Sr2BiSbO2S3 in Cm by r2SCAN -> enthalpy of formation -1.73 eV atom⁻¹
Ti3Ga2O in P4132, Pb substituting for Ga, 1 in 8 by MACE-MPA-0 (machine-learned potential) -> substitution energy 2.11 eV
tetragonal ordered Ba0.5Sr0.5WO4 in I-4 by HSE06 (remark: doubtful: it includes the strain energy of another functional's geometry) -> mixing energy relative to BaWO4 and SrWO4 in the I41/a structure 9.338 meV/atom
orthorhombic TlBr (thallous bromide) in Cmcm, sheet, 4 layers thick by LDA -> VBM depth below vacuum 5.39 eV
triclinic LaIrZn11 in P-1, neutral O interstitial, relative to the pure elements, supercell of 26 atoms by SevenNet-l3i5 (machine-learned potential) -> E_f -2.33 eV
MgZn2S3 in Cmc21, (100) surface, 17.4 Å film by LAK (remark: doubtful: it includes the strain energy of another functional's geometry) -> γ_surf 0.53 J m-2
HfTa2Al2, (100) film, around 11 Å in thickness, indices relative to the ordered structure's axes, outermost Al exchanged for Mg by PBEsol -> calculated E_g 0.00 eV
trigonal Cs2NaMnH6 in P-3m1, neutral H vacancy, relative to the pure elements, supercell of 30 atoms by PET-OMat-S (machine-learned potential) -> E_f 0.75 eV
monoclinic Nb2WSi3Ge3 in C2 by mBEEF -> enthalpy of formation -0.26 eV atom⁻¹
trigonal CrFe3Sb4 (10-10) surface in P-3m1, 3.4-Å-thick slab by HSEsol -> density of states N(E) averaged over approximately E_F ± 0.2 eV 0.221 states/eV per atom, spin polarisation near the Fermi level -14.73 %, maximum site-projected spin moment 3.995 μ_B
RbCl2 in I4/mmm, neutral Rb vacancy, 30-atom cell by HSE06 -> calculated widest gap in the density of states around E_F 3.152 eV, calculated highest occupied to lowest unoccupied eigenvalue gap 0.000 eV, total spin moment m_s of the cell 1 μ_B, maximum site-projected spin moment 0.220 μ_B
monoclinic PbSnSTe (010) surface in Cm, 4.3-Å-thick slab by r2SCAN -> VBM depth below vacuum 4.90 eV
Mg2InGa in P4/mmm, neutral Ga vacancy, 32-atom cell, from the pure elements by rVV10 -> E_f 0.64 eV
cubic WMn2Si (110) surface in Fm-3m, 10.1-Å-thick slab by HISS (remark: doubtful) -> work function Φ 4.74 eV
Au2Ag7 in P-31m by vdW-DF (remark: doubtful: it includes the strain energy of another functional's geometry) -> enthalpy of formation 0.01 eV atom⁻¹
orthorhombic ScTaN2O in Ima2 by LDA -> calculated E_g 0.91 eV